Σ5 (210)[001] symmetric tilt grain boundary in diamond-cubic Ge by HSE06 hybrid DFT (remark: from thin grains and few k-points, so it can be tenths of an eV off) => calculated E$_{g}$ 0.81 eV, highest occupied eigenvalue relative to the bulk VBM -0.10 eV, lowest empty level relative to the bulk CBM 0.00 eV
amorphous Ga-Zn oxide (Ga:Zn = 5:1), O atom (bonded to 2 Ga and 1 Zn at 1.84 to 2.09 Å), defect-free, quenched sample 1 by r²SCAN with semicore states (remark: such values missed their lab check; a learned potential made the glass) => ¹⁷O quadrupolar coupling constant C_Q 5.63 MHz
amorphous Ta2O5 with 4.7 OH per nm², reaction O-H* + MoCl5 → O-MoCl4* + HCl, 1.27 nm² cell, gas at 10 Pa by transition-state theory on HSE06-D3(BJ)//r²SCAN+rVV10 (remark: r2SCAN+rVV10 missed its lab check on sticking probabilities; a higher saddle may lie on the way; includes a surface proton's move; one patch of a glass that a learned potential made; other bonds change too; the slab has a lower form; with estimated vibrations) => Arrhenius activation energy referenced to the adsorbed state at 250 °C 0.35 eV, log10 k$_{fwd}$ (k$_{fwd}$ in s⁻¹, adsorbed reactant) at 250 °C 10.6
GaMe3 adsorbed on hydroxylated bixbyite Y2O3(111), with 3.1 bridging OH per nm², coverage 0.52 per nm², intact by HSE06-D3//r²SCAN+rVV10 (remark: not checked against measurements) => binding energy to the surface (negative if bound) -2.14 eV